First-principles data

r²SCAN run on Ir₃Zr₇ (101̄0) in P6₃mc, no. 186 finished: work function = 3.64 eV